DFT results

## MoAg [Cmmm], -1.5% uniaxial strain along [100]
GGA-PBE results
average DOS within approximately ±0.2 eV of the Fermi level: 0.665 states/eV per atom
mean carrier speed at the Fermi energy: 5.654 10⁵ m/s

## Ge2SbScTe5 [P3m1], +3.6% biaxial strain in the (0001) plane, other dimensions held
PBE0 results
calculated energy gap: 1.20 eV

## MnCoPtNi [No. 47], biaxially strained by +3% in the (001) plane
GGA-PBEsol results
mean carrier speed at the Fermi energy: 2.694 10⁵ m/s
maximum site-projected spin moment: 3.104 μB

## SnS [No. 44], biaxially strained by +2.4% in the (010) plane
rev-vdW-DF2 results
mean biaxial stress (tension positive): 2.004 GPa

## PbSnP$_{2}$ [No. 160]
DFT-LDA results
remark: without LO-TO splitting
highest Γ-point phonon frequency: 376 1/cm

## RbGaTe$_{2}$ [No. 194]
GGA-PBEsol results
B$_{0}$: 32 GPa

## CdZnO2 [Pmc21], +1.5% biaxial strain in the (010) plane
GGA-PBEsol results
strain energy per atom: 2.163 meV per atom
mean biaxial stress (tension positive): 1.786 GPa

## Sn$_{2}$SSe [No. 38], biaxially strained by -1.5% in the (001) plane
rev-vdW-DF2 results
average volume per atom: 24.9 A^3/atom